First-principles data

(0001) surface of β-Si3N4 terminated by NH2 (6.0 nm⁻²) and NH (6.0 nm⁻²), etch step (*N)2ZrF2 + HF(g) + H2O(g) → (*N)ZrF3 + *NH + H2O(g) (HF breaking the Zr-N back bond, with H2O as the proton's relay; once the site has reacted with 1 HF; Zr in place of the reacting Si atom; the site also has a dative bond to *NH; the site also has a dative bond to *NH2), 1.50 nm² cell by rev-vdW-DF2//r2SCAN+rVV10 (remark: not checked against measurements) -> total adsorption energy of the two co-adsorbed reactants (negative for exothermic adsorption) -1.23 eV
amorphous SiO2 with 4.1 F per nm², etch step (*O)SiF3 + HF(g) + NH3(g) → *OH + NH3(g) + SiF4(g) (HF breaking the last Si-O back bond, with NH3 as the proton's relay; once the site has reacted with 1 HF), at the Si that starts bonded to F at 1.56, F at 1.57, F at 1.57 and O at 1.61 Å, whose 1.61 Å bond breaks, 1.45 nm² cell by HSE06-D3(BJ)//r2SCAN+rVV10 with a ωB97M-V cluster correction (remark: not checked against measurements; a lower adsorbed state, with the proton already passed, may exist; one patch of a glass that a learned potential made; one site of one small amorphous model; the surface is metastable, as it has a lower form) -> total adsorption energy of the two co-adsorbed reactants (negative for exothermic adsorption) -1.14 eV
fluorinated (110) surface of rutile GeO2 carrying 5.6 F/nm² in terminal positions and 5.6 F/nm² in bridging positions, etch step *GeF + *O + HF(g) + H2O(g) → *GeF-F + *O-H + H2O(g) (HF splitting its H-F bond over GeF and O, with H2O as the proton's relay), 1.07 nm² cell by RPBE//r2SCAN+rVV10 (remark: not checked against measurements; sensitive to the slab's thickness) -> total adsorption energy of both molecules before reaction, negative if bound -0.28 eV
Si(100)(2×1) with two H atoms per dimer (one on each Si), etch step (*O)(*Si)(*SiH)SiF + HF(g) + H2O(g) → (*O)(*SiH)SiF2 + *SiH + H2O(g) (HF breaking the Si-Si back bond, with H2O as the proton's relay; O inserted in one of its back bonds), 1.18 nm² cell by r2SCAN+rVV10 (remark: not checked against measurements) -> total adsorption energy of the two co-adsorbed reactants (negative for exothermic adsorption) -0.94 eV, relative energy of the separated products (separated reactants = 0) -1.54 eV, energy of reaction from infinitely separated reactants to surface-bound products prior to desorption -1.88 eV, E_des of the gaseous product 0.34 eV